Formula  Space group  Method  Volume [Å3/atom]
Sc2Au3P4  P21/c  r2SCAN+rVV10  20.5
orthorhombic WVB  Pnma, no. 62  r²SCAN  11.2